DFT results

At the LAK level, Li2P3 (space group #12) shows a theoretical electronic band gap of 1.36 eV. According to PBEsol, W2MoSi6 (space group C222) (at 4 GPa) has a first-shell Mo bond distance (max.) of 2.657 Å and a dilatation ΔV/V of -1.664 %. At the r2SCAN level, Ag2Ga3 (space group #164) shows a volume of 18.7 Å^3/atom. According to PBEsol, Co4GeSn (space group #187) has an average DOS within approximately ±0.2 eV of the Fermi level of 1.373 states/eV per atom, a spin polarization near the Fermi level of -43.66 % and a max. atomic spin moment m_s of 0.708 μ_B. At the LDA level, Sn5S3Se7 (space group #156) shows a volume of 23.8 Å^3/atom. At the PBE level, Pb4S3Se (space group #166) (P = 3 GPa) shows a dilatation ΔV/V of -5.085 %. At the PET-OMat-S (machine-learned potential) level, MgCl2 (space group #194) shows a Hill-averaged shear modulus G_H of 11.16 GPa and a Young's modulus E in the Hill approximation of 30.28 GPa. At the PBE level, FePt3Co2 (space group Pmmm) shows a total magnetic moment per atom of 1.31 μ_B/atom.